{"formula": "Al2 C5 Hf2 Si2", "sg": "R3m", "case": "neutral Si-on-Al antisite defect (Si_Al) (3-fold site), 44-atom host supercell, chemical potentials taken from the elemental phases", "xc": "SevenNet-0 (machine-learned potential)", "ΔEf [eV]": 0.67}